{"formula": "Li8Sn", "sg": "I4/mmm", "xc": "DFT (r2SCAN)", "D_calc [g/cc]": 1.665, "cell length a [Å]": 8.683, "lattice parameter c [Å]": 4.609}
{"formula": "AgIn5S7Se", "sg": "R3m", "xc": "hybrid DFT (HSE06)", "D_calc [g/cc]": 4.994, "mean distance to the closest neighbouring atom [Å]": 2.543, "cell length a [Å]": 7.732, "lattice parameter c [Å]": 18.98, "mean distance between the In site and its first-shell neighbors [Å]": 2.632}
{"formula": "AgAl3Ni2Y3", "sg": "P-62m", "xc": "DFT (r2SCAN)", "D_calc [g/cc]": 5.528, "mean distance to the closest neighbouring atom [Å]": 2.751, "cell length a [Å]": 7.072, "lattice parameter c [Å]": 3.974, "average distance from the Ag site to its 6 nearest neighbors [Å]": 2.669}
{"formula": "MoSe2Sn2Te4", "sg": "P3m1", "xc": "rVV10", "D_calc [g/cc]": 6.346, "mean distance to the closest neighbouring atom [Å]": 2.913, "cell length a [Å]": 3.751, "lattice parameter c [Å]": 21.50, "average distance from the Sn site to its 6 nearest neighbors [Å]": 2.974}
{"formula": "Cu2SO3", "sg": "P21/c", "xc": "DFT (r2SCAN)", "D_calc [g/cc]": 5.025, "mean distance to the closest neighbouring atom [Å]": 1.709, "cell length a [Å]": 4.241, "unit-cell parameter b [Å]": 7.281, "lattice parameter c [Å]": 9.475, "β (conventional cell) [deg]": 110.6}
{"formula": "AgBaGaPd", "sg": "R3m", "xc": "DFT (r2SCAN)", "D_calc [g/cc]": 6.971, "mean distance to the closest neighbouring atom [Å]": 2.817, "cell length a [Å]": 4.510, "lattice parameter c [Å]": 17.09, "average distance from the Ag site to its 6 nearest neighbors [Å]": 2.749}
{"formula": "Pd3Hf", "sg": "Pm-3m", "xc": "DFT (r2SCAN)", "D_calc [g/cc]": 13.12, "mean distance to the closest neighbouring atom [Å]": 2.813, "cell length a [Å]": 3.979, "average distance from the Hf site to its 12 nearest neighbors [Å]": 2.813}
{"formula": "Co6FeNiPt2", "sg": "Amm2", "xc": "DFT-PBEsol", "D_calc [g/cc]": 12.22, "mean distance to the closest neighbouring atom [Å]": 2.453, "cell length a [Å]": 4.070, "unit-cell parameter b [Å]": 2.577, "lattice parameter c [Å]": 22.25, "average distance from the Pt site to its 12 nearest neighbors [Å]": 2.669}
{"formula": "F6In2MnZn", "sg": "Fm-3m", "case": "-1% [110] uniaxial strain", "xc": "DFT-PBEsol", "D_calc [g/cc]": 5.369, "mean distance to the closest neighbouring atom [Å]": 2.227, "distance from zinc to the closest atom in its first coordination shell [Å]": 2.046, "longest Zn bond length in the first coordination shell [Å]": 2.057, "mean transverse strain ε_trans [%]": 0.374}
{"formula": "Mo8Zn", "sg": "I4/mmm", "xc": "DFT-PBEsol", "D_calc [g/cc]": 10.12, "mean distance to the closest neighbouring atom [Å]": 2.677, "cell length a [Å]": 9.356, "lattice parameter c [Å]": 3.123, "average distance from the Mo site to its 14 nearest neighbors [Å]": 2.881}
{"formula": "NiAs-type scandium monotelluride", "case": "-0.8% [11-20] uniaxial strain", "xc": "DFT (r2SCAN)", "D_calc [g/cc]": 5.585, "mean distance to the closest neighbouring atom [Å]": 2.948, "distance from scandium to the closest atom in its first coordination shell [Å]": 2.948, "longest Sc bond length in the first coordination shell [Å]": 2.953, "mean transverse strain ε_trans [%]": 0.233, "experiment": "unstrained ScTe (hexagonal, P63/mmc): density 5.65 g/cm³ (298 K)"}
{"formula": "boron monosulfide", "sg": "Fmm2", "xc": "HSE06+D3", "D_calc [g/cc]": 2.558, "mean distance to the closest neighbouring atom [Å]": 1.826, "cell length a [Å]": 3.014, "unit-cell parameter b [Å]": 14.16, "lattice parameter c [Å]": 5.217, "average distance from the S site to its 3 nearest neighbors [Å]": 1.930}
{"formula": "NbS4Ti", "sg": "C2/m", "xc": "DFT-PBEsol", "D_calc [g/cc]": 3.564, "mean distance to the closest neighbouring atom [Å]": 2.348, "cell length a [Å]": 14.38, "unit-cell parameter b [Å]": 4.837, "lattice parameter c [Å]": 7.576, "β (conventional cell) [deg]": 107.9}
{"formula": "MnPdPtNi", "sg": "Pmmm", "xc": "DFT-PBEsol", "D_calc [g/cc]": 13.02, "mean distance to the closest neighbouring atom [Å]": 2.634, "cell length a [Å]": 3.653, "unit-cell parameter b [Å]": 3.795, "lattice parameter c [Å]": 3.818, "average distance from the Pd site to its 12 nearest neighbors [Å]": 2.656}
{"formula": "HfTiZr2Te8", "sg": "C2", "xc": "r²SCAN+D3(BJ)", "D_calc [g/cc]": 6.633, "mean distance to the closest neighbouring atom [Å]": 2.832, "cell length a [Å]": 13.37, "unit-cell parameter b [Å]": 7.869, "lattice parameter c [Å]": 6.801, "β (conventional cell) [deg]": 90.04}
{"formula": "Ag3RuF7", "sg": "Cm", "xc": "DFT-PBEsol", "D_calc [g/cc]": 5.891, "mean distance to the closest neighbouring atom [Å]": 2.020, "cell length a [Å]": 8.639, "unit-cell parameter b [Å]": 7.189, "lattice parameter c [Å]": 5.983, "β (conventional cell) [deg]": 122.2}